Calculated properties

Crystal, Symmetry, Case, Theory, Remark, Result
zinc-blende SiGe, F-43m, "phosphorus–phosphorus complex (P_{Ge}–P_{Si}), an ordered alloy, charge +1, spin 1/2, about C3v symmetry, nucleus: Ge with 1 P at 2.38 Å and 3 Si at 2.39 to 2.41 Å, 2.38 Å from the atom with the most spin, mean of 3 alike", r²SCAN on HSE06 geometries, the isotropic part lacks core polarization, isotropic ⁷³Ge hyperfine constant 0.50 MHz; uniaxial part (A∥ − A_iso)/2 of the Ge-73 hyperfine tensor -0.69 MHz
Cl adatom on free-standing monolayer BiOCl, -, -, HSE06 hybrid DFT, "such sites, shapes and spins missed their lab check", total spin magnetisation (q = +1) 2 μ_B; total spin magnetisation (q = 0) 1 μ_B; total spin magnetisation (q = -1) 0.0 μ_B; total spin magnetisation (q = -2) 1 μ_B
rock-salt Al0.67Sc0.33N co-doped with 8.33 at.% Zn and 8.33 at.% Hf (cation basis), -, "stress-free, one quasi-random Al24Sc16Hf4Zn4N48 cell", r²SCAN+rVV10, -, mean Bader charge on Al atoms 2.52 e; mean Bader charge on Sc atoms 1.89 e; mean Bader charge on Zn atoms 1.13 e; mean Bader charge on Hf atoms 2.39 e; mean Bader charge on N atoms -2.18 e
MoSi2 (moly disilicide), I4/mmm, "(001) cleavage through a layer of substitutional Al on Mo sites, C11b structure, 2.44 Al per nm² or 1 per 4 primitive cells of the plane, neutral cell, cut between atomic planes 1.33 Å apart, with Si outermost on both sides", r²SCAN+rVV10 on r²SCAN geometries, not checked against measurements, "change in relaxed work of separation per Al atom (bulk-to-surface segregation energy, negative if embrittling) -1.83 eV; relative change in relaxed cleavage energy compared with the pristine crystal -13.1 %; relaxed work of separation W_sep (both surfaces combined) 4.76 J m-2"
uncovered amorphous HfO2 surface, -, "ligand transfer O* + MoF6 → O-MoF5* + F*, which hands F to a top Hf atom (originally bonded to 5 O), 1.19 nm² cell", r²SCAN+rVV10, one patch of a glass that a learned potential made; the saddle may be that of another motion, Bader charge of the reacting O atom at the transition state -1.05 e; Bader charge of the reacting Hf atom at the transition state 2.75 e; Bader charge of the reacting Mo atom at the transition state 3.12 e; Bader charge of the reacting F atom at the transition state -0.73 e
a-InZnO (In:Zn = 1:2), -, "O atom (bonded to 2 In and 1 Zn at 1.92 to 2.08 Å), defect-free, quenched sample 5", r2SCAN meta-GGA, "such values missed their lab check; a learned potential made the glass; the sign means little, as η is near 1", ¹⁷O C_Q 4.43 MHz; EFG tensor asymmetry 0.93
"m-ZrO2 (001) slab in vacuum (P21/c, 6 cation layers)", -, "2×1 cell, bare, doped with 1 Ca for Zr and 1 O vacancy per 54 Å² cell, dopants in the outermost cation layer", r²SCAN+rVV10, this method missed its lab check; the doped film is only metastable with the dopants in the middle, "Ca segregation energy from the middle of the slab, negative values favourable -1.722 eV per Ca"
dissociation SiH2Cl2* → SiH2Cl* + Cl* on the mixed Ru/Si-terminated RuSi(110) surface (CsCl structure) precovered with 2.1 tmm per nm², -, "0.97 nm² cell, tmm: trimethylenemethane", harmonic transition-state theory on rev-vdW-DF2, "this method missed its lab check on clean surfaces' barriers; the surface itself rearranges; the layer rearranges into a higher form than its reference, and a lower one may exist; an adsorbed state may be short-lived; it may split as it lands; the barrier may be far too high, as the path may not begin at the reactant's lowest pose", lg(k_fwd/s⁻¹) at 200 °C 6.9; lg(k_fwd/s⁻¹) at 300 °C 7.9; lg(k_fwd/s⁻¹) at 400 °C 8.6
first transition state in the aqueous cleavage of the Si-O bond of Si(NH2)3-OSiH3 (a cluster model of silicon oxynitride) by HF with HCl, -, "3 further explicit waters, etchant at 1 mol/L, its parts already together, associative path; at this point: Si-F forms", ωB97M-V/SMD//B3LYP-D4, -, "WBI of the Si–O bond to the leaving group 0.78; q_IAO(central Si) 1.86 e; partial charge on the leaving oxygen from intrinsic atomic orbital analysis -1.00 e; WBI(Si–F, forming) 0.08"
WSi2 (tungsten silicide), I4/mmm, "vacancy-assisted iridium migration, on W's site, paired with a vacancy of W, rich limits set by the pure elements or spontaneous vacancies, ignoring other compounds", RPBE on r²SCAN geometries, the same calculation in r2SCAN missed its lab check; may not be converged with the cell's size; an upper bound; diffusion in real samples may be far faster, Q with thermal equilibrium vacancies (W-rich limit) 8.77 eV; Q with thermal equilibrium vacancies (Si-rich limit) 7.86 eV
"(0001) face of wurtzite-structure ZnO after hydroxylation, carrying 5.6 OH bridges per nm²", -, "C atom (bonded to O, and to O and Zn of the surface) of intact adsorbed CO, coverage 0.92 per nm²", PBEsol ΔSCF on r²SCAN+rVV10 geometries, the slab has an unscreened polarization field; the slab's own field lowers the top's lines by roughly 0.2 eV against the substrate's; a bond of the surface opens, "C 1s binding energy (referenced to the vacuum level of the adsorbate-free surface, calibrated to one measured line) 290.11 eV"
zircon-type hafnium(IV) silicate, -, "titanium on the hafnium site, charge -1, spin 1/2, about D2d symmetry, nucleus: O with 1 Si at 1.62 Å and 2 Hf at 2.12 to 2.25 Å, 4.05 Å from the atom with the most spin, mean of 8 alike", PBEsol on HSE06 geometries, -, isotropic ¹⁷O HFCC -0.44 MHz; uniaxial hyperfine constant b of the oxygen-17 nucleus (A∥ = a + 2b) -0.21 MHz; site spin magnetisation (Voronoi-cell integration) 0.001 electrons
α-cristobalite SiO2(101) with 4.9 single silanols per nm², -, "reaction O-AlMe2* + glycol → O-AlMe(OCH2CH2OH)* + CH4 (co-reactant's ligand exchange; following O-H* + AlMe3 → O-AlMe2* + CH4; the grafted Al is bonded to one O and one OH of the surface), 1.63 nm² cell", r²SCAN+rVV10, not checked against measurements, reaction energy from separated reactants to separated products -1.73 eV; E_rxn at the preferred site among those considered (non-interacting reactants to non-interacting products) -2.42 eV; reaction energy from isolated reactants to adsorbed products (before desorption) -1.86 eV; E_des of the gas-phase product 0.13 eV
reaction Ru(Me-amd)2(CO)2(g) + 1/2 CH3OH(g) → Ru(s) + 4 HCN(g) + 5/2 CO(g) + 4 CH4(g), -, "Me-amd: N,N'-dimethylacetamidinate", optB88-vdW//rev-vdW-DF2, "this method missed its lab check, putting depositions too far uphill", electronic energy of reaction 5.71 eV; Gibbs free energy change at 200 °C for gaseous reactants and products each at 1 bar -1.34 eV; Gibbs free energy change at 300 °C for gaseous reactants and products each at 1 bar -2.64 eV; Gibbs free energy change at 400 °C for gaseous reactants and products each at 1 bar -3.93 eV
α-aluminum(III) oxide, R-3c, "bismuth on the aluminum site, neutral", r²SCAN + T-matrix, not checked against measurements, "ν_res, lowest resonant scattering frequency of phonons, sharp or broad, from phase shifts 2.9 THz"
aluminum substituting for Co at the Σ9 (221)[1-10] symmetric tilt grain boundary in fluorite CoSi2, -, 0.79 solute atoms per nm², r2SCAN meta-GGA, not checked against measurements, segregation energy from the same sort of site in bulk CoSi2 (negative if bound) at the most stable site -0.81 eV
"amorphous Si2N2O with 1.7 NH2, 3.4 OH and 3.4 NH per nm²", -, "O atom (bonded to C, and to Si of the surface) of intact adsorbed hexafluoroacetylacetone (enol), coverage 0.85 per nm²", r²SCAN ΔSCF on r²SCAN+rVV10 geometries, "not checked against measurements; one small patch, and a learned potential made the glass; the surface is metastable, as it has a lower form; at best metastable, as a reacted form is lower", "ΔEB(O 1s) vs. O bonded to C in gas-phase Hhfac -1.62 eV; initial-state part of the O 1s shift (relative to O bonded to C in gaseous Hhfac) -0.71 eV; final-state shift ΔEf of the O 1s level relative to O bonded to C in gaseous 1,1,1,5,5,5-hexafluoro-2,4-pentanedione -0.91 eV"
Si(100)-(2×1):Cl with Cl–Si–Si–Cl dimers, -, "C atom (bonded to 3 H and Al; one of 2 alike) of intact adsorbed AlHMe2, coverage 0.85 per nm²", HSE06 ΔSCF on r²SCAN+rVV10 geometries, "its lab check passed, but had no case like this; at best metastable, as a reacted form is lower", "C 1s binding energy (referenced to the vacuum level of the adsorbate-free surface, calibrated to one measured line) 288.14 eV"
Ru at the symmetric Σ9 (114)[1-10] tilt GB in Ir (fcc), -, 0.8 solute atoms per nm², DFT (PBEsol), the same calculation in r2SCAN missed its lab check; a lower structure may exist; the solute's site lies off the boundary plane, "lowest segregation energy E_seg,min with respect to the most stable solute site in bulk Ir (negative if bound) 0.00 eV"
wurtzite beryllium monoxide, P63mc, "fluorine–vacancy complex (F_{O}–V_{O}), charge -1", r2SCAN meta-GGA, "such values missed their lab check, which had only other elements; functionals differ on Be's initial-state shifts", "initial-state Be 1s ΔBE referenced to the defect-free host (1 atom, distance to defect center 1.2 Å, algebraic minimum over 2 nonequivalent sites at that distance) -1.84 eV; initial-state Be 1s core-level shift (CLS, binding-energy scale) from pristine bulk for one atom in the shell 1.2 Å from the defect center, higher in value of the shell's 2 site classes -1.04 eV; initial-state Be 1s core-level shift (CLS) in binding energy vs. pristine bulk, mean over 2 atoms 2.1 Å from the defect centre -0.30 eV; initial-state Be 1s core-level shift (CLS) in binding energy vs. pristine bulk, mean over 2 atoms 2.6 Å from the defect centre -0.02 eV; Be 1s EB(defective) − EB(pristine) in the initial-state picture for an atom 3.1 Å from the defect centre -1.74 eV; Be 1s EB(defective) − EB(pristine) in the initial-state picture for an atom 3.7 Å from the defect centre -0.62 eV"
diffusion of the pair of substitutional S and a vacancy on Ni sites along the coincidence interface of NiAl(110) with Ta-terminated WC-type TaN(0001), -, "matched at 13:20 surface cells, rotated by 16.1°, TaN strained by 1.5% and -0.6%", r2SCAN meta-GGA, this method missed its lab check; an idealized interface; a path might leave an antisite behind; a lower path may exist, "[001] migration barrier 4.06 eV; [1-10] migration barrier 4.06 eV; lowest-direction migration energy relative to bulk 1.18 eV; migration barrier in the easiest direction minus the bulk's, plus the segregation energy -1.43 eV"
single interstitial Ga atom in a-TaB2, -, "relaxed from the largest voids, mean over sites", RPBE on r²SCAN geometries, the same calculation in r2SCAN missed its lab check; a learned potential made the glass; other atoms move most in some hops; single hops understate the barrier to diffusion, minimum single-hop barrier 2.28 eV
HfO2/SiO2 on Si(110), -, O atom (bonded to 1 Si at 1.62 Å and 1 Hf at 2.06 Å with an angle of 137°; 2.1 Å from the defect's centre; 0.3 Å into the amorphous HfO2 from the SiO2/HfO2 interface nearest the channel's upper face) at an O vacancy (charge +2; 0.9 Å into the amorphous HfO2 from the SiO2/HfO2 interface nearest the channel's upper face) in a stack, HSE06 ΔSCF, atoms' shifts narrowly missed their lab check; one small model of the interface; includes a wider rearrangement of the stack, O 1s binding energy shift with respect to the same atom without the defect 0.09 eV
gas-phase dissociative ionization e⁻ + GeMe2(tBu) → GeMe(tBu)⁺ + CH3 + 2 e⁻, -, -, CCSD(T)//ωB97X-D3(BJ), not checked against measurements, thermochemical threshold at 0 K 9.67 eV